{"compound": "amorphous InGaZnO4 with an O vacancy", "system": "168-atom model no. 1, E_F = E_CBM, chemical potential from ½O2", "method": "r2SCAN", "remark": "a learned potential made the glass; not checked against measurements", "lowest formation energy plus long-range migration barrier (charge +2) [eV]": 3.41}